Simulation summary

CaNi4Si4 (I4/m) / r²SCAN / bulk modulus: 138 GPa
neodymium orthoferrite (Pnma) / r²SCAN / bulk modulus: 184 GPa
Zn3GaN3 (P2/m) / r²SCAN / bulk modulus: 159 GPa
MgMo3N6V (P6_322) / r²SCAN / bulk modulus: 259 GPa
H10Y7Zn2 (I4/mmm) / PBEsol / bulk modulus: 79 GPa
Mo3C2H (P-6m2) / r²SCAN / bulk modulus: 330 GPa
Al3As4In (P-43m) / r²SCAN / bulk modulus: 71 GPa
HfMo4C5 (P63/mmc) / r²SCAN / bulk modulus: 335 GPa
CuFe2S2Se2Tl (P2) / r²SCAN / bulk modulus: 25 GPa
FePdTi2 (Fm-3m) / r²SCAN / bulk modulus: 148 GPa
MgFe9Ga2 (P-3m1) / r²SCAN / bulk modulus: 154 GPa
Mg2NbN3 (I4/m) / r²SCAN / bulk modulus: 108 GPa
Cr3Pt (Pm-3n) / r²SCAN / bulk modulus: 123 GPa
BCsFeO11P3 (Pnma) / r²SCAN+U / bulk modulus: 90 GPa
B2Co4H (I-42m) / r²SCAN / bulk modulus: 264 GPa
LiAgFeNbO5 (C2) / r²SCAN / bulk modulus: 112 GPa